Simulation summary

compound	space group	case	method	energy relative to the unstrained cell [meV/atom]	mean in-plane stress, positive in tension [GPa]
manganese dioxide	P42nm, tetragonal	(001) plane strained biaxially by -2%	SevenNet-l3i5 (machine-learned potential)	6.923	-6.074